When an O vacancy with 2 N in place of 2 O beside it near the interface of amorphous Al2O3 on amorphous InGaZnO4 (0.2 Å into the amorphous InGaZnO4 from interface 1) is calculated with r2SCAN meta-GGA (remark: one site in one model; shallow levels aren't counted; includes a wider rearrangement of the stack), the equilibrium charge state over the entire bandgap of amorphous InGaZnO₄ is 4 e.

When regular Ga–O bond near the interface between amorphous InGaZnO₄ and amorphous HfO₂ on top of it (1.4 Å into the amorphous InGaZnO4 from interface 1, total charge 0, reaction: among the atoms of Ga-O + HF, a step that breaks Ga-O, In-O, In-O, In-O, In-F, In-O, In-O, Zn-O, Zn-O, O-Hf, O-Hf and Hf-O and forms Ga-F, Ga-O, Ga-O, Ga-O, In-O, In-O, In-O, In-O, Zn-O, O-Hf, Hf-O, Hf-O and Hf-H) is calculated with r2SCAN+rVV10 (remark: one path at one site in one model; a more direct path may be much lower; may include a change elsewhere in the stack; not checked against measurements), the ΔETS vs. neutral site + HF(g) is -0.03 eV.

We ran HSE06 on r2SCAN geometries on an In atom (bonded to 5 O at 2.06 to 2.19 Å) in amorphous multicomponent oxide with In, Ga and Zn cations in a mole ratio of 2:1:2 (quenched structure 3, no defects) (remark: such values missed their lab check, which had only other elements; a learned potential made the glass) and found that its ¹¹⁵In quadrupolar coupling constant C_Q is 287 MHz.

We ran r2SCAN meta-GGA on a free-standing 1.07 nm thick (0001) film of ruthenium (space group No. 194) (5-atomic-layer slab, ordered Cl adsorption on the top side at a coverage of 7.9 × 10¹⁴ atoms/cm²) (remark: this method missed its lab check on elements' work functions) and found that its average work function of the top and bottom surfaces is 5.03 eV.

We ran DFT-LDA on wurtzite ZnO doped with 25% Be on the cation sites ((0001) layer biaxially strained by +2%, one Zn₃₆Be₁₂O₄₈ quasirandom cell, no configurational averaging) (remark: the same calculation in r2SCAN+rVV10 missed its lab check) and found that its εxx^∞ (x ⊥ c) is 4.25 and its ε∞,∥ is 4.30.

We ran RPBE//rev-vdW-DF2 on Ni(NO) on Si-terminated NiSi₂(111) (remark: the same calculation in rev-vdW-DF2 missed its lab check) and found that its ΔE_form (ref. Ni(s), NH₃(g), H₂O(g), H₂(g)) is 2.59 eV.

We ran DFT (PBEsol) on the Naᵢ defect in silicon (most stable configuration on the diffusion path) (remark: the same calculation in r2SCAN missed its lab check) and found that its triply degenerate eigenvalue of the elastic dipole tensor (q = +1, EF = Ev, > 0 for dilatation of the crystal) is 8.6 eV.

When aqueous-phase Si–Br cleavage through HF attack on a SiH₂(SiH₃)–Br cluster representing silicon after halogen etching (3 additional explicit H₂O, etchant at 1 mol L⁻¹, associative reaction path) is calculated with ωB97M-V/SMD//B3LYP-D4 (remark: this method missed its lab check), the ΔGRC relative to isolated reactants (T = 25 °C) is 29.3 kJ/mol, the Gibbs free energy of the intermediate (adduct) relative to the separated reactants at 25 °C is -1.7 kJ/mol and the ΔGPC relative to isolated reactants (T = 25 °C) is -19.7 kJ/mol.

When the reaction AlEt3 → AlEt2* + Et* (AlEt3 = triethylaluminium) at a full inhibitor layer of butanethiol (bound by BuSH → C4H9S* + ½ H2; 5.9 per nm²), less one molecule per cell, on bare Mo(110) (1.54 nm² cell, gas at 10 Pa) is calculated with transition-state theory on optB88-vdW//r2SCAN+rVV10 (remark: not checked against measurements; from a constrained structure, not a true saddle; the inhibitors move aside, over an unknown barrier; the top may be a constrained point on the way into the layer; with estimated vibrations), the lg(r_net / s⁻¹) per site, competing pathways excluded, T = 150 °C is -38.1, the lg(r_net / s⁻¹) per site, competing pathways excluded, T = 250 °C is -31.2 and the lg(r_net / s⁻¹) per site, competing pathways excluded, T = 350 °C is -26.6.

When a Si atom (in ClH2Si; bonded to 2 H and Cl, and to O of the surface) of reacted SiH2Cl2 (split into ClH2Si (on O) and Cl (on Ga)) on non-crystalline InGaZnO₄ carrying 6.9 OH per nm² of surface (areal coverage of 0.86 per square nanometer) is calculated with PBEsol ΔSCF on r2SCAN+rVV10 geometries (remark: its lab check passed, but had no case like this; one small patch, and a learned potential made the glass; the surface is metastable, as it has a lower form; other products may be lower), the Si 2p3/2 BE (vs. E_vac of the adsorbate-free surface, one-point calibration to experiment) is 106.62 eV.

When a free-standing 1.06 nm diameter [100] nanowire of tantalum (space group No. 229) (16 atoms per unit cell, T = 300 K, transport along the wire axis) is calculated with RPBE on rescaled r2SCAN geometries (remark: not checked against measurements; run without spin, though it may be magnetic), the ballistic conductance G with a rigid -0.2 eV shift of the Fermi level is 10.9 G₀, the ballistic conductance G with a rigid -0.1 eV shift of the Fermi level is 8.72 G₀, the ballistic conductance G with a rigid +0.1 eV shift of the Fermi level is 15.6 G₀ and the ballistic conductance G with a rigid +0.2 eV shift of the Fermi level is 16.0 G₀.

We ran ωB97M-V//r2SCAN+rVV10 on the reaction PCl3 → PCl2* + Cl* on non-crystalline Al₂O₃ with 7.2 surface OH groups per square nanometer (A = 1.11 nm² per cell) (remark: r2SCAN+rVV10 missed its lab check on barriers; a lower path may exist; includes a surface proton's move; one patch of a glass that a learned potential made; the slab has a lower form) and found that its activation barrier from the adsorbed state is 1.24 eV.

When a C atom (bonded to 2 O and C) of intact adsorbed EtCOOH on bare NiAl (110) substrate (areal coverage of 1.08 per square nanometer) is calculated with PBEsol ΔSCF on r2SCAN+rVV10 geometries (remark: not checked against measurements), the C 1s binding energy plus adsorbate-free surface work function, minus the 1s binding energy of C bonded to 2 O and C in gaseous propionic acid is -2.38 eV.

When electron-impact polar dissociation of VCl gas to Cl⁻ + V⁺ is calculated with r2SCAN-D4//ωB97X-D3(BJ) (remark: not checked against measurements), the minimum energy thermochemically required for the reaction at 0 K is 7.74 eV.

We ran rev-vdW-DF2//r2SCAN+rVV10 on CO adsorbed on NH₂/NH₃-terminated AlN(0001), 3 NH₂ and 1 NH₃ per 4 top Al atoms (molecularly adsorbed at 1.00 per nm²) (remark: not checked against measurements; the slab has an unscreened polarization field) and found that its electronic adsorption energy ΔE_ads, exothermic negative is -0.12 eV.

When wurtzite AlN with 8.33% Mg and 8.33% Hf on the cation sublattice ((0001) layer biaxially strained by +3%, one Al₄₀Mg₄Hf₄N₄₈ quasirandom cell, no configurational averaging) is calculated with r2SCAN meta-GGA (remark: not checked against measurements), the basal-plane static dielectric constant at fixed strain is 8.91 and the low-frequency dielectric constant for E ∥ c, clamped cell is 11.99.

We ran optB88-vdW//rev-vdW-DF2 on Al₄Zr₅ (space group No. 193) and found that its enthalpy of formation at 298 K (harmonic approximation) is -0.424 eV atom⁻¹.

We ran HSE06-D3(BJ)//r2SCAN+rVV10 on the reaction H* + H* → H2(g) (recombinative desorption) at the two atoms of one dimer (C-H and C-H) on H-covered diamond(001)-2×1 (1.01 nm² cell) (remark: not checked against measurements) and found that its net reaction energy to the desorbed, separated products is 3.98 eV, its reaction energy with products still adsorbed is 3.90 eV and its E_des of the gaseous product is 0.08 eV.

We ran scalar-relativistic r2SCAN on an isolated pair of neutral Ca and Se atoms (lowest electronic state found, relative to the separate atoms) (remark: not checked against measurements) and found that its interaction energy at a separation of 0.6 Å is 692.0 eV, its interaction energy at a separation of 0.7 Å is 423.9 eV, its interaction energy at a separation of 0.8 Å is 274.2 eV, its interaction energy at a separation of 0.9 Å is 180.7 eV, its interaction energy at a separation of 1 Å is 119.1 eV and its interaction energy at a separation of 1.1 Å is 77.96 eV.

When SiCl₃F on Si-terminated Mo₅Si₃(110) is calculated with rev-vdW-DF2 (remark: this method missed its lab check), the adsorbate binding energy (negative = attractive) is -0.38 eV and the energy of formation from HF(g), SiH₄(g), HCl(g) and H₂(g) is -4.02 eV.

When the aqueous half-reaction [MoOF4(H2O)]⁻ + H⁺ + e⁻ ⇌ [MoF4(OH)(H2O)]⁻ is calculated with PBE0-D3(BJ)/SMD//B3LYP-D4 with 12 explicit outer waters (remark: the method's mean absolute error on like measurements is 0.19 V), the E°_red (vs. SHE) is -0.24 V.

We ran ωB97M-V//ωB97X-D3(BJ) on the gas-phase dissociation SiF3(OSiMe3)⁻ → SiF3 + OSiMe3⁻ (remark: not checked against measurements; the ion is at best metastable; a dipole-bound anion wouldn't show in this basis) and found that its D(0 K) is 2.72 eV.

When a single Ir adatom at an Ni-substituted B-type step of Ir(111), with every second edge atom replaced by Ni is calculated with RPBE (remark: the same calculation in r2SCAN+rVV10 missed its lab check on metal adatoms; the adatom is metastable, as it's lower once it enters or rearranges the surface; the added element's arrangement is assumed), the energy change on adsorbing a free atom at the step's foot (negative if bound) is -5.543 eV.

When the aqueous cleavage of the Si-O bond of SiF2-O in the ring SiF2O(SiH2O)3 (a cluster model of SiO2) by water (3 further explicit waters, in pure water, associative path) is calculated with B3LYP-D4/C-PCM (remark: this method missed its lab check), the ΔG(lower → upper point) at T = 25 °C using the barrier-determining pair from ωB97M-V is 48.7 kJ/mol.